Computed values

| Formula | System | Method | Remark | Infrared intensity per cell, sum of the two in-plane polarizations [km/mol] |
|---|---|---|---|---|
| amorphous SiO2 with 4.1 OH per nm² | band of the antisymmetric Si-O stretch of O bonded to two Si (one mode per cell) at the reacting site before the step O-H* + O-SiMe2(NMe2)* → (O)2SiMe2* + HNMe2 (earlier: SiMe2(NMe2)2 binds at O-H and loses NMe2 as HNMe2), 1.5 nm² cell | PBEsol | not checked against measurements; one small patch, and a learned potential made the glass; rough, from few k-points | 260 |